With HSE, we obtain for interstitial Si in monoclinic As2Se3 (space group P21/c) a distance from the Si atom to its nearest neighbour, Se (charge +2) of 2.28 Å and a distance from the Si atom to its nearest neighbour, Se (charge 0) of 2.29 Å.
Calculations on silicon in an interstitial position in wurtzite CdSe with HSE yield a distance from the Si atom to its nearest neighbour, Se (charge +2) of 2.54 Å and a distance from the Si atom to its nearest neighbour, Se (charge 0) of 2.37 Å.
With HSE, we obtain for interstitial Si in 2H-WSe2 (space group P63/mmc) a distance from the Si atom to its nearest neighbour, Se (charge 0) of 2.09 Å and a distance from the Si atom to its nearest neighbour, Se (charge -2) of 2.09 Å.
With DD-RSH-CAM, we obtain for silicon incorporated on the germanium sublattice in orthorhombic GeSe a distance from the Si atom to its nearest neighbour, Se (charge 0) of 2.42 Å and a displacement of the Si atom from the lattice site (charge 0) of 0.08 Å.
With HSE, we obtain for silicon incorporated on the selenium sublattice in cristobalite-like GeSe2 (space group I-42d, tetragonal) a distance from the Si atom to its nearest neighbour, Se (charge +2) of 2.46 Å, a displacement of the Si atom from the lattice site (charge +2) of 2.09 Å, a distance from the Si atom to its nearest neighbour, Ge (charge 0) of 2.46 Å, a displacement of the Si atom from the lattice site (charge 0) of 0.82 Å, a distance from the Si atom to its nearest neighbour, Se (charge -2) of 2.37 Å and a displacement of the Si atom from the lattice site (charge -2) of 0.33 Å.